Calculated properties

HSE06 gives W_Zr^0 in zirconium tungsten nitride ZrWN2 in P-6m2, #187 (cell size N_atoms = 32) a DOS within ~0.4 eV of EF of 0.310 states/eV per atom.
HSE06 predicts that v_Ge^0 (site 4 of 4) in rhodium iridium germanide Rh3IrGe4 in Pm, #6 (cell size N_atoms = 32) has a DOS within ~0.4 eV of EF of 0.365 states/eV per atom.
optB88-vdW predicts that N_i^0 in Ti-Nb-Al compound Ti2NbAl9 in Immm, #71 (cell size N_atoms = 36) has a DOS within ~0.4 eV of EF of 0.318 states/eV per atom.
PBEsol gives a neutral Sc vacancy in ScRhCu2 in P4/mmm (32-atom cell) a DOS within ~0.4 eV of EF of 0.290 states/eV per atom.
SG4 gives Sn5Ge4Si3 in Cm, #8 a DOS within ~0.4 eV of EF of 0.181 states/eV per atom.
r2SCAN gives a neutral Pt interstitial in PtBi2 in P-3m1 (27-atom cell) a DOS within ~0.4 eV of EF of 0.532 states/eV per atom.
HSEsol gives a neutral Ge vacancy in GaGe2Sb in I-42d (32-atom cell) a DOS within ~0.4 eV of EF of 0.034 states/eV per atom.
PBEsol predicts that Ba_La in Ca-La-Co-Bi compound CaLa2CoBi in P2/m, #10 (substitution level 1/12) has a DOS within ~0.4 eV of EF of 0.593 states/eV per atom.